{"formula": "clean In0.5Ga0.5As(110)", "case": "surface As atom (bonded to 2 Ga and In, and to Ga of the adsorbate; 0.4 Å below the adsorbate-free surface's top heavy atom) beside reacted GaMe3 (split into C2H6Ga (on As) and CH3 (on Ga)), coverage 0.69 × 10¹⁴ cm⁻²", "xc": "r2SCAN+rVV10", "remark": "the alloy is an ordered stand-in; other products may be lower", "As-Ga bond length (min) [Å]": 2.48, "longest As–Ga bond length [Å]": 2.57, "arsenic–indium bond length [Å]": 2.61, "interatomic distance of the As-Ga bond (substrate to adsorbate) [Å]": 2.41}